Simulation summary

Formula	Space group	Theory	Bulk modulus [GPa]
Rh17Nb4Te4	C222	DFT-r2SCAN	115
In2TiTe4	I-4	r2SCAN+rVV10	27
BaSb2(PO4)4	R-3	r2SCAN+rVV10	57
Zr2CN	P63/mmc	DFT-r2SCAN	234
Zn2Be3Cu	R-3m	DFT-r2SCAN	129
ZnC2O4·2H2O	C2/c	r2SCAN+rVV10	36
NiCa2Si3	Pmmn	DFT-r2SCAN	77
Cu2LiO4	Fd-3m	DFT-r2SCAN	130